First-principles data

Q: What does r2SCAN+rVV10 give for tetragonal Pd₄Pt₂Au₃Bi (space group P4mm)?
A: The density is 16.36 g cm⁻³, the formation energy with respect to competing phases is 39 meV per atom, the crystal binding energy relative to isolated atoms is 4.51 eV atom⁻¹ and the total DOS at the Fermi energy is 0.71 per eV per atom.

Task: estimate the r²SCAN result for triclinic Ca₄HfN₄ (space group P1̄).
Answer: E_form -1.36 eV atom⁻¹

Q: What does r2SCAN, for its lowest face give for LiTa2N3 (space group P3112)?
A: The surface energy is 1.30 J/m^2 and the workfunction ϕ is 2.92 eV.

Task: estimate the the study of adsorption in HSE06 (starting from r2SCAN's structures) result for the (001) surface of Zr32BC24N7 (space group P4/mmm).
Answer: energy of hydrogen adsorption with the Heyd–Scuseria–Ernzerhof (HSE06) functional -0.58 eV, energy of nitrogen adsorption with the Heyd–Scuseria–Ernzerhof (HSE06) functional -0.95 eV and HSE06 adsorption energy difference ΔE_H* − ΔE_N* 0.37 eV

Q: What does r2SCAN+rVV10 give for NaLi2Sr8Cu2Si4Cl5 (space group P2/m)?
A: The mean atomic volume is 25.6 A^3/atom.

Task: estimate the HSE06 result for monoclinic Ba₄Hf₃O₈(O₂)₂ (space group C2/c).
Answer: calculated smallest direct gap 4.67 eV

Task: estimate the r²SCAN result for orthorhombic La₃Ge₂Si (space group Cmcm).
Answer: density 6.15 g cm⁻³, formation energy with respect to competing phases 13 meV per atom, crystal binding energy relative to isolated atoms 4.93 eV atom⁻¹ and total DOS at the Fermi energy 0.64 per eV per atom

Task: estimate the r²SCAN result for the (0001) face of trigonal Zr₃PbB₅ (space group P3̄m1).
Answer: work function 4.57 eV

Task: estimate the r2SCAN+rVV10 result for tetragonal Mg₃ZnSc₈Se₁₆ (space group P4̄m2).
Answer: hydrogenic donor binding energy 30.6 meV, a_B* of a hydrogen-like donor 15.8 angstrom and total (electronic + ionic) dielectric constant ε_0 for screening of a point charge 14.8

Q: What does r2SCAN+rVV10 give for tetragonal Cs₂Mg₂₅H₅₂ (space group I4̄2m)?
A: The mean atomic volume is 10.9 A^3/atom.

Q: What does r²SCAN give for monoclinic Ni₁₈SiSb₁₇ (space group Cm)?
A: The mean atomic volume is 17.0 A^3/atom.

Q: What does r2SCAN+rVV10 give for trigonal Ta₂Te₃S (space group P3̄m1)?
A: The mean atomic volume is 25.6 A^3/atom.